Within anisotropic Eliashberg theory in r2SCAN, Pt4Hg2Si (P4/mmm) is found to have an anisotropic Eliashberg Tc (r2SCAN) of 0.0 K.

Within anisotropic Eliashberg theory in r2SCAN, ZrBeB (P63/mmc) is found to have an anisotropic Eliashberg Tc (r2SCAN) of 1.4 K.

Within anisotropic Eliashberg theory in r2SCAN, C15 CaAl2 is found to have an anisotropic Eliashberg Tc (r2SCAN) of 0.0 K.

tetragonal CoCuBe2 (I4/mmm) was studied in anisotropic Eliashberg theory in r2SCAN, where its anisotropic Eliashberg Tc (r2SCAN) equals 0.0 K.

rhombohedral Zr2MoTc3 (R-3m) was studied in anisotropic Eliashberg theory in r2SCAN, where its anisotropic Eliashberg Tc (r2SCAN) equals 8.7 K.

Zr2Nb2MoAl (Cmcm) was studied in anisotropic Eliashberg theory in r2SCAN, where its anisotropic Eliashberg Tc (r2SCAN) equals 9.8 K.

Within anisotropic Eliashberg theory in r2SCAN, monoclinic TbSc4S5 (C2/m) is found to have an anisotropic Eliashberg Tc (r2SCAN) of 7.6 K.

tetragonal ThPd2Ge2 (I4/mmm) was studied in anisotropic Eliashberg theory in r2SCAN, where its anisotropic Eliashberg Tc (r2SCAN) equals 0.9 K.

β′-AgZn (Pm-3m) was studied in anisotropic Eliashberg theory in r2SCAN, where its anisotropic Eliashberg Tc (r2SCAN) equals 0.2 K.

Within anisotropic Eliashberg theory in r2SCAN, tetragonal LaCu2Si2 (I4/mmm) is found to have an anisotropic Eliashberg Tc (r2SCAN) of 0.0 K.

Within anisotropic Eliashberg theory in r2SCAN, Ag3Ga (Pmmn) is found to have an anisotropic Eliashberg Tc (r2SCAN) of 0.7 K.

TiNb8Ga (R3m) was studied in anisotropic Eliashberg theory in r2SCAN, where its anisotropic Eliashberg Tc (r2SCAN) equals 10.5 K.